amorphous oxide with a metal composition of In:Ga:Zn = 1:3:6, O atom (bonded to 1 Ga and 2 Zn; 3.25 Å from the defect) at an O vacancy (charge 0; the missing O was bonded to 1 In and 2 Zn; nearest metals Zn at 1.6 Å, Zn at 1.7 Å, In at 1.9 Å, Zn at 3.0 Å and Zn at 3.0 Å)
functional: r2SCAN
remark: such values missed their lab check; a learned potential made the glass
¹⁷O C_Q: 5.97 MHz
asymmetry η_Q of the quadrupole coupling tensor: 0.10

glassy InGaZnO4, O atom (bonded to 2 In, 1 Ga and 1 Zn; 3.87 Å from the defect) at interstitial H (charge +1; as a hydroxyl; nearest metals Zn at 2.5 Å, In at 2.6 Å, Ga at 3.0 Å, In at 3.0 Å and In at 3.2 Å)
functional: HSE06 on r2SCAN geometries
remark: such values missed their lab check; a learned potential made the glass; includes a lasting rearrangement of the glass
¹⁷O C_Q: -3.17 MHz